DFT results

Q: What does ωB97M-V/SMD//B3LYP-D4 with no outer waters give for the [Hf(C₂H₅O₇P₂)(OH)(H₂O)₃] species in an aqueous medium (pentagonal bipyramidal, singlet, ligand bound by 3 phosphoryl O, protonated at alcohol O and phosphoryl O; ligand, in any protonation state: 1-hydroxyethane-1,1-diphosphonate)?
A: The lowest Wiberg bond order from Hf to the ligand's phosphoryl O is 0.47, the highest Wiberg bond order from Hf to the ligand's phosphoryl O is 0.52, the Wiberg bond order of the Hf–hydroxide bond is 1.01, the lowest Hf–OH2 Wiberg bond index is 0.36 and the maximum hafnium–water bond order (Wiberg) is 0.37.